Calculated properties

| formula | symmetry | system | method | remark | overall reaction energy per atom removed [eV] |
|---|---|---|---|---|---|
| solid GaF$_{3}$ | R-3c | etch reaction GaF3(s) + 2 HI(g) → GaFI2(g) + 2 HF(g) | r2SCAN+rVV10 | - | 1.72 |
| amorphous form of HfF$_{4}$ | - | reaction Hf* + 4 F* + SiBr4(g) → Hf vacancy + HfF3Br(g) + SiFBr3(g) at a top Hf atom (originally bonded to 6 F), 1.39 nm² surface cell | HSE06-D3(BJ)//r2SCAN+rVV10 | r2SCAN+rVV10 missed its lab check on which materials etch; one site of one small amorphous model | 2.43 |
| solid ZrF$_{4}$ | C2/c | etch reaction ZrF4(s) + 4 Hhfac(g) → Zr(hfac)4(g) + 4 HF(g) | HSE06-D3(BJ)//r2SCAN+rVV10 | only r2SCAN+rVV10 has a lab check's verdict | 1.88 |
| a-HfO$_{2}$ with an areal fluorine density of 6.7×10¹⁴ cm⁻² | - | reaction Hf* + 4 F* + Sn(acac)2(g) → Hf vacancy + HfF3(acac)(g) + SnF(acac)(g) at a top Hf atom (originally bonded to 5 F and 1 O), 1.19 nm² surface cell | r2SCAN+rVV10 | this method missed its lab check on which materials etch; one patch of a glass that a learned potential made; the surface is metastable, as it has a lower form | 3.79 |
| fluorinated (111) surface of cubic bixbyite In$_{2}$O$_{3}$, 3.4 F atoms/nm² | - | reaction In* + 3 F* + HCOOH(g) → In vacancy + InF2(HCOO)(g) + HF(g) at a top In atom (originally bonded to 3 O and 3 F), 1.78 nm² surface cell | RPBE//r2SCAN+rVV10 | r2SCAN+rVV10 missed its lab check on which materials etch | 3.45 |
| ScF3(100) at its fivefold site | - | reaction Sc* + 3 F* + 2 HCOOH(g) → Sc vacancy + ScF(HCOO)2(g) + 2 HF(g) at a top Sc atom (originally bonded to 5 F), 1.62 nm² cell | r2SCAN+rVV10 | this method missed its lab check on which materials etch; the vacancy's form may be peculiar to r2SCAN+rVV10 | 4.94 |
| solid Al$_{2}$O$_{3}$ | R-3c | etch reaction 1/2 Al2O3(s) + 3 HCl(g) + 2 NH3(g) → AlCl3(NH3)2(g) + 1.5 H2O(g) | rev-vdW-DF2//r2SCAN+rVV10 | only r2SCAN+rVV10 has a lab check's verdict | -1.09 |
| (10-14) NiCl$_{2}$ surface | - | reaction Ni* + 2 Cl* + DME(g) → Ni vacancy + NiCl2(DME)(g) (DME = 1,2-dimethoxyethane) at a top Ni atom (originally bonded to 5 Cl), 1.44 nm² surface cell | HSE06-D3(BJ)//r2SCAN+rVV10 | not checked against measurements | 1.94 |
| bare wurtzite ZnO(10-10) | - | reaction Zn* + 2 HCl(g) + DME(g) → Zn vacancy holding 2 H + ZnCl2(DME)(g) (DME = 1,2-dimethoxyethane) at a top Zn atom (originally bonded to 3 O), 1.34 nm² cell | HSE06-D3(BJ)//r2SCAN+rVV10 | not checked against measurements | -2.21 |
| bulk AlF3 | R-3c | etch reaction AlF3(s) + 3 HCl(g) → AlCl3(g) + 3 HF(g) | r2SCAN+rVV10 | - | 4.10 |
| surface-fluorinated β-Ga$_{2}$O$_{3}$(010), 11.6 F nm⁻² | - | reaction Ga* + 3 F* + CH3OH(g) → Ga vacancy + GaF2(OCH3)(g) + HF(g) at a top Ga atom (originally bonded to 3 F and 2 O), 1.37 nm² surface cell | r2SCAN+rVV10 | this method missed its lab check on which materials etch; the surface is metastable, as it has a lower form | 5.18 |
| solid LaF$_{3}$ | P-3c1 | etch reaction LaF3(s) + Hacnac(g) → LaF2(acnac)(g) + HF(g) (acnac = 4-iminopent-2-en-2-olate) | r2SCAN+rVV10 | - | 4.58 |
| solid YF$_{3}$ | Pnma | etch reaction YF3(s) + 2 H(Me2amd)(g) → YF(Me2amd)2(g) + 2 HF(g) (Me2amd = N,N'-dimethylacetamidinate) | ωB97M-V//r2SCAN+rVV10 | only r2SCAN+rVV10 has a lab check's verdict | 5.20 |
| (111) CaF$_{2}$ surface | - | reaction Ca* + 2 F* + Hacac(g) → Ca vacancy + CaF(acac)(g) + HF(g) at a top Ca atom (originally bonded to 7 F), 1.52 nm² surface cell | RPBE//r2SCAN+rVV10 | r2SCAN+rVV10 missed its lab check on which materials etch | 4.28 |
| amorphous form of ZrF$_{4}$ | - | reaction Zr* + 4 F* + 2 SiCl4(g) → Zr vacancy + ZrF2Cl2(g) + 2 SiFCl3(g) at a top Zr atom (originally bonded to 6 F), 1.39 nm² surface cell | HSE06-D3(BJ)//r2SCAN+rVV10 | r2SCAN+rVV10 missed its lab check on which materials etch; one site of one small amorphous model | 2.16 |
| ZnF$_{2}$(110) with one added ZnF$_{2}$ unit | - | reaction Zn* + 2 F* + Hacac(g) → ZnF(acac)(g) + HF(g) at the added Zn atom (originally bonded to 5 F), 1.65 nm² surface cell | rev-vdW-DF2//r2SCAN+rVV10 | r2SCAN+rVV10 missed its lab check on which materials etch | 1.40 |